{"compound": "bare zinc-blende ZnS(110)", "system": "surface Zn atom (bonded to 3 S, and to Cl of the adsorbate; 0.3 Å below the adsorbate-free surface's top heavy atom) beside intact adsorbed SiMe3Cl, coverage 0.82 per nm²", "method": "PBEsol ΔSCF on r2SCAN+rVV10 geometries", "remark": "its lab check passed, but had no case like this; its calibration, in a metal, may not carry over", "Zn 2p3/2 core ionization energy (relative to the vacuum level of the surface with no adsorbate, calibrated using one experimental peak) [eV]": 1027.26}
{"compound": "clean wz-ZnO(10-10) surface", "system": "surface Zn atom (bonded to 3 O, and to S of the adsorbate; 0.2 Å above the adsorbate-free surface's top heavy atom) beside reacted EtSH (split into C2H5S (on Zn) and H (on O)), coverage 0.75 × 10¹⁴ cm⁻²", "method": "r2SCAN ΔSCF on r2SCAN+rVV10 geometries", "remark": "its lab check passed, but had no case like this; its calibration, in a metal, may not carry over; other products may be lower", "Zn 2p3/2 core ionization energy (relative to the vacuum level of the surface with no adsorbate, calibrated using one experimental peak) [eV]": 1026.00}